Computed values

When AsLiMg in #166 is calculated with r2SCAN+rVV10, the magnetization M is 0.00 Bohr magnetons per atom. We ran r²SCAN on AgGdMg₆ in #225 and found that its magnetization M is 1.24 Bohr magnetons per atom. We ran r²SCAN on AsAuNa₂ in #216 and found that its magnetization M is 0.00 Bohr magnetons per atom. We ran r2SCAN+rVV10 on KNiO₂ in #59 and found that its magnetization M is 0.00 Bohr magnetons per atom. When BSeYZr in #186 is calculated with GGA-PBE, the magnetization M is 0.00 Bohr magnetons per atom. We ran r2SCAN+rVV10 on Bi₂O₆Pb in #162 and found that its magnetization M is 0.00 Bohr magnetons per atom. We ran r²SCAN on SmRh3B in Pm-3m (remark: 4f moments left out; the magnetic order is undecided) and found that its magnetization M is 0.12 Bohr magnetons per atom. When AgF₈Sn in #5 is calculated with r²SCAN, the magnetization M is 0.00 Bohr magnetons per atom. We ran r2SCAN+rVV10 on I₇Nb₃Se in #156 and found that its magnetization M is 0.00 Bohr magnetons per atom. We ran GGA-PBE on Al₂LiSc₃ in #164 and found that its magnetization M is 0.00 Bohr magnetons per atom. When β-Na₂S₂ is calculated with HSE, the magnetization M is 0.00 Bohr magnetons per atom. When BaGeNi₂P in #62 is calculated with r2SCAN+rVV10, the magnetization M is 0.00 Bohr magnetons per atom.